| Formula | System | Functional | Remark | Result |
|---|---|---|---|---|
| surface reaction CO2_ads → CO_ads + O_ads on Mo(110) with 6.2 × 10¹⁴ cm⁻² of preadsorbed O | surface cell area 1.12 nm² | optB88-vdW//rev-vdW-DF2 | not checked against measurements | ΔEr (each adsorbed species calculated separately) -1.55 eV |
| amorphous InGaZnO4 generated with a cooling rate of 3 K/ps | O atom (bonded to 1 In, 1 Ga and 1 Zn; 3.08 Å from the defect) at an O vacancy holding two H (charge 0; as two H on metals; the missing O was bonded to 2 In and 1 Zn; nearest metals In at 2.0 Å, In at 2.1 Å, Zn at 2.2 Å, Ga at 2.9 Å and Zn at 3.3 Å) | r²SCAN | not checked against measurements; a learned potential made the glass; with the core hole its sign may differ | O 1s XPS binding energy shift (initial-state approximation) referenced to the mean of all O sites in the defect-free film -0.02 eV; initial-state O 1s core-level binding energy shift relative to the same atom in the defect-free structure 0.34 eV |